{"formula": "Hf2ZrTiO8", "sg": "R3m", "xc": "PBE", "volume [Å³/atom]": 11}
{"formula": "Pt2GeSi", "sg": "Pmc21", "xc": "SevenNet-0 (machine-learned potential)", "volume [Å³/atom]": 16}
{"formula": "YInAl2O6", "sg": "R32", "xc": "PBE", "volume [Å³/atom]": 10}
{"formula": "Ge5Si3", "sg": "P3m1", "case": "(0001) plane strained biaxially by +1%", "xc": "LDA", "volume [Å³/atom]": 22}
{"formula": "SiGe", "sg": "Imm2", "case": "(001) plane strained biaxially by -2%", "xc": "PBE", "volume [Å³/atom]": 21}
{"formula": "Si2CGe", "sg": "P3m1", "case": "-2.25% uniaxial strain along [0001]", "xc": "CHGNet 0.3.0 (machine-learned potential)", "remark": "doubtful: it relaxed to a cell whose proportions differ from the given one's by over 8%", "volume [Å³/atom]": 14}
{"formula": "Ta4Nb3C7", "sg": "R-3m", "case": "(0001) plane strained biaxially by +3%", "xc": "PBEsol", "volume [Å³/atom]": 11}
{"formula": "LaYRh6Sn4", "sg": "P6/mmm", "xc": "PBE", "volume [Å³/atom]": 20}